| crystal | system | functional | remark | result |
|---|---|---|---|---|
| α-cristobalite SiO2(101) with 4.9 single silanols per nm² | reaction O-H* + Sn(tBu)(NMe2)3 → O-Sn(tBu)(NMe2)2* + HNMe2 (first ligand exchange), 1.63 nm² cell | HSE06-D3(BJ)//r2SCAN+rVV10 | not checked against measurements | adsorption energy before reaction (negative if bound) -1.40 eV; reaction energy (from the separated reactants to the separated products) -1.60 eV; reaction energy (from the separated reactants to the separated products, at the best site found) -1.75 eV; reaction energy (from the separated reactants to the adsorbed products, before desorption) -1.86 eV; desorption energy of the gaseous product 0.27 eV |
| dimer-reconstructed Si(100)-(2×1) surface with each dimer atom capped by one Cl | etch step (*O)2(*SiCl)SiCl + HCl(g) → (*O)2SiCl2 + *SiHCl (HCl breaking the Si-Si dimer bond; O inserted in two of its back bonds), in-plane supercell area: 1.18 nm2 | rev-vdW-DF2//r2SCAN+rVV10 | not checked against measurements | adsorption energy before reaction (negative if bound) -0.13 eV; reaction energy (from the separated reactants to the product) -0.64 eV |